| Compound | Space group | System | Method | Lattice constant a [Å] | Lattice constant c [Å] | Mean distance from the doped site to its 4 nearest neighbours [Å] | Change in volume per atom [%] |
|---|---|---|---|---|---|---|---|
| α-silicon nitride | P31c | Ge_Si center (site 2 of 2), 1 out of 12 | PBE | 7.847 | 5.685 | 1.836 | 1.566 |